First-principles data

MS-PBEl run on PbZrCa2O6 (space group No. 146) finished: mean atomic volume = 14.1 Å^3/atom
HSE06 hybrid DFT run on AlPS2Se2 (space group No. 1) finished: heat of formation = -0.56 eV/atom